First-principles data

Task: estimate the HSE result for a Pt interstitial in wurtzite CdS (P63mc).
Answer: distance from the Pt atom to its nearest neighbour, S (charge +2) 2.40 Å, distance from the Pt atom to its nearest neighbour, S (charge +1) 2.24 Å and distance from the Pt atom to its nearest neighbour, S (charge 0) 2.29 Å